formula & symmetry & case & method & result \\
\hline
Sr$_3$Al$_2$Si$_2$ & Immm & in the Ba$_3$Al$_2$Si$_2$ lattice & r2SCAN & average distance from each atom to its closest neighbor 2.972 angstrom; average distance from the Sr site to the atoms in its nearest-neighbour shell 3.563 angstrom \\
Ruddlesden-Popper barium orthostannate & I4/mmm & +1.6% strain along [001], no Poisson relaxation & PBEsol & average distance from each atom to its closest neighbor 2.243 angstrom; d$_{min}$(Sn–first shell) 2.077 angstrom; largest Sn–ligand distance in the first coordination shell 2.088 angstrom \\
BeTe & F-43m & +3.6% biaxial strain in the (110) plane, other dimensions held & PBEsol & average distance from each atom to its closest neighbor 2.470 angstrom; d$_{min}$(Te–first shell) 2.470 angstrom; largest Te–ligand distance in the first coordination shell 2.505 angstrom \\
beryllium sulfide & F$\bar{4}$3m & in the BeSe lattice & PBEsol & average distance from each atom to its closest neighbor 2.219 angstrom; mean distance d$_{avg}$ of the 4 nearest atoms from the S site 2.219 angstrom \\
cubic BaF2 & Fm-3m & -3% biaxial strain in the (111) plane, other dimensions held & PBEsol & average distance from each atom to its closest neighbor 2.608 angstrom; d$_{min}$(F–first shell) 2.608 angstrom; largest F–ligand distance in the first coordination shell 2.641 angstrom \\
Pt & Fm-3m & +3% biaxial strain in the (001) plane, other dimensions held & PBEsol & average distance from each atom to its closest neighbor 2.812 angstrom; d$_{min}$(Pt–first shell) 2.812 angstrom; largest Pt–ligand distance in the first coordination shell 2.854 angstrom \\
HfTaC$_2$ & P4/nmm & in the HfZrC$_2$ lattice & PBEsol & average distance from each atom to its closest neighbor 2.272 angstrom; mean distance d$_{avg}$ of the 6 nearest atoms from the Ta site 2.300 angstrom \\
CdSnSSe & R3m & in the PbSnSSe lattice & PBEsol & average distance from each atom to its closest neighbor 2.762 angstrom; mean distance d$_{avg}$ of the 6 nearest atoms from the Cd site 2.913 angstrom \\
antifluorite rubidium sulfide & - & +2.25% strain along [001], no Poisson relaxation & r2SCAN & average distance from each atom to its closest neighbor 3.392 angstrom; d$_{min}$(S–first shell) 3.392 angstrom; largest S–ligand distance in the first coordination shell 3.392 angstrom \\
antiperovskite Ti$_3$InC & Pm$\bar{3}$m & in the Ti$_3$AlC lattice & PBEsol & average distance from each atom to its closest neighbor 2.242 angstrom; mean distance d$_{avg}$ of the 12 nearest atoms from the In site 2.928 angstrom \\
Zr2VCN2 & P3m1 & on the lattice of Ti2VCN2 & r2SCAN & average distance from each atom to its closest neighbor 2.079 angstrom; mean distance d$_{avg}$ of the 6 nearest atoms from the Zr site 2.154 angstrom \\
In$_3$GaAs$_4$ & P$\bar{4}$m2 & in the In$_3$GaP$_4$ lattice & PBEsol & average distance from each atom to its closest neighbor 2.481 angstrom; mean distance d$_{avg}$ of the 4 nearest atoms from the As site 2.499 angstrom \\
L12 Pt3Sn & Pm-3m & +2% biaxial strain in the (001) plane, other dimensions held & r2SCAN & average distance from each atom to its closest neighbor 2.875 angstrom; d$_{min}$(Sn–first shell) 2.875 angstrom; largest Sn–ligand distance in the first coordination shell 2.903 angstrom \\
cesium bromide & Pm$\bar{3}$m & in the CsCl lattice & PBEsol & average distance from each atom to its closest neighbor 3.518 angstrom; mean distance d$_{avg}$ of the 8 nearest atoms from the Br site 3.518 angstrom \\
Ta$_2$WN$_3$ & P$\bar{6}$ & in the Ta$_2$NbN$_3$ lattice & PBEsol & average distance from each atom to its closest neighbor 2.075 angstrom; mean distance d$_{avg}$ of the 6 nearest atoms from the W site 2.147 angstrom \\
HfO2 & I41/amd & on the lattice of TiO2 & PBEsol & average distance from each atom to its closest neighbor 1.923 angstrom; mean distance d$_{avg}$ of the 6 nearest atoms from the Hf site 1.955 angstrom \\